- densified amorphous SiO2, one H2 molecule: r²SCAN on r²SCAN+rVV10 geometries (remark: not checked against measurements; the glass is a bond-switching model) median activation energy of permeability for 5 model cells (peak of the lowest-barrier path across the glass, gas-phase reference) 0.80 eV, median E<sub>a</sub> for diffusion (highest transition state on the easiest route through the glass vs. the most stable site, n = 5 cells) 0.79 eV